cubic perovskite BiAlO₃, P = 5 GPa by r²SCAN+SOC => atomic volume 10.4 Å3/atom
ZrLaNO₂ [Pmma] by PBEsol (remark: without LO-TO splitting) => highest phonon wavenumber at q = 0 (without LO–TO splitting) 886 cm-1
Pb₂W [P6₂22] by r²SCAN => softest optical mode frequency at q = 0 (negative if unstable) 37.92 cm-1
V₂NbTaO₁₀ [Amm2], +3% (001) biaxial strain by PBE => atomic volume 16.6 Å3/atom